DFT results

HfZrO₄ (space group Pc, monoclinic), Oᵢ center, total spin moment of 0 μB in the +2 charge state and 1 μB in the +1 charge state, with a metastable structure in the +2 charge state by HISS (remark: a lower electronic state was found; one charge is never the lowest (negative U); the host also self-traps holes; such values missed their lab check) -> Franck-Condon photoionization energy for hole release from charge +2 5.74 eV